Simulation summary

PBEsol run on LaK2RbI6 (space group R3, rhombohedral) finished: enthalpy of formation = -1.66 eV per atom
HSE06 run on W2V (space group P-3m1, trigonal) finished: calculated band gap E_g = 0.00 eV
r2SCAN run on SnAg2BeTe3Se (space group P1, triclinic) finished: unit-cell edge length a = 6.221 angstrom, b-axis lattice constant = 6.305 angstrom, unit-cell edge length c = 7.309 angstrom, D_calc = 5.801 g/cm3, avg. NN distance r_NN = 2.478 angstrom
LDA run on Ta2PtTi3 (space group R-3m) (remark: doubtful: it includes the strain energy of another functional's geometry) finished: enthalpy of formation = -0.31 eV per atom
PBEsol run on AuPdLaCa (space group Amm2, orthorhombic), on the lattice of CaLaPdCu finished: ρ(300 K) = 23.2 μΩ·cm
r2SCAN run on AlGa3In3As7 (space group R3m, rhombohedral) (remark: without LO-TO splitting) finished: maximum zone-center phonon frequency (no LO-TO splitting) = 366 cm⁻¹
PET-OMat-S (machine-learned potential) run on Na2CsSbSeS3 (space group Cm, monoclinic) finished: G_Hill = 8.65 GPa, Young's modulus (Voigt–Reuss–Hill average) = 22.18 GPa, highest Γ-point phonon frequency of the simulation cell = 357.0 cm⁻¹, enthalpy of mixing ΔH_mix from the I-42m end members CsNa2SbSe4 and CsNa2SbS4 = 1.178 meV/atom, isotropic Poisson ratio (VRH) = 0.282, aggregate compressional wave velocity V_P = 3.041 km/s
rSCAN run on PtZnScMg (space group P4mm, tetragonal) (remark: doubtful) finished: average band velocity magnitude at E_F = 5.556 10⁵ m/s
r2SCAN+D3(BJ)-ATM run on HfRb2Cl6 (space group R-3, rhombohedral) finished: calculated band gap E_g = 4.53 eV
HSE06+D3 run on ordered ScBr2I0.5Cl0.5 (space group Cm, monoclinic) finished: average bond length from I to its 2 closest atoms = 2.867 angstrom, average bond length from Cl to its 2 closest atoms = 2.503 angstrom
r2SCAN-L run on In4GeS3 (space group I4/mmm, tetragonal) (remark: doubtful: it includes the strain energy of another functional's geometry) finished: enthalpy of formation = -0.44 eV per atom
r2SCAN+rVV10 run on ordered Sn0.5Ge0.5S0.5Se0.5 (space group R3m, rhombohedral) finished: calculated lowest direct band-gap energy E_dir = 0.404 eV